Calculated properties

When an O atom (bonded to 2 In and 1 Zn at 1.85 to 2.10 Å) in a-InGaZnO₄ at a low density of 5.24 g/cm³ (quenched, defect-free, sample ID 3) is calculated with HSE06 on r2SCAN geometries (remark: such values missed their lab check; a learned potential made the glass), the C_Q (e²qQ/h) of ¹⁷O is 5.10 MHz.